When the gas-phase reaction MoF4 + H2 → MoHF3 + HF is calculated with PBE0-D3(BJ) (remark: not checked against measurements), the reaction enthalpy at 298 K is 60.1 kJ/mol and the reaction entropy at 298 K and 1 bar is 22 J/(mol K). We ran PBEsol on Pca2₁ HfO2 with 3.12% Sr on cation sites, compensated by vacancies on 1.56% of O sites ((111) film at -3% biaxial strain, one quasi-random Hf31SrO63 cell, single domain, axis 1 the long one and 3 along the polarization as counted from fluorite) (remark: not checked against measurements) and found that its piezoelectric constant e33 is -2.17 C/m², its piezoelectric constant e31 is -1.13 C/m², its piezoelectric constant e32 is -1.85 C/m², its piezoelectric constant e15 is -0.11 C/m² and its piezoelectric constant e24 is 0.70 C/m².